Computed values

tetragonal MgCdSe2 (P-4m2, tetragonal); harmonic phonons in HSE06 (as a correction to r2SCAN's); lowest ω_opt(Γ) from HSE06 (< 0 if imaginary) 63 cm-1; highest Γ-point phonon frequency without LO-TO splitting (HSE06) 283 cm-1; HSE06 frequency of the lowest cell-doubling zone-boundary mode (imaginary modes shown as negative) 38 cm-1; HSE06 imaginary soft-mode frequency (most negative value, 0 if none) 0 cm-1; upper limit of the phonon spectrum calculated with HSE06 318 cm-1; first moment of the normalized HSE06 phonon DOS 156 cm-1
orthorhombic YInSe3 (Cmc2_1, orthorhombic); harmonic phonons in HSE06+D3 (as a correction to r2SCAN+rVV10's); lowest ω_opt(Γ) from HSE06 (< 0 if imaginary) 33 cm-1; highest Γ-point phonon frequency without LO-TO splitting (HSE06) 245 cm-1; HSE06 frequency of the lowest cell-doubling zone-boundary mode (imaginary modes shown as negative) 11 cm-1; HSE06 imaginary soft-mode frequency (most negative value, 0 if none) 0 cm-1; upper limit of the phonon spectrum calculated with HSE06 270 cm-1; first moment of the normalized HSE06 phonon DOS 139 cm-1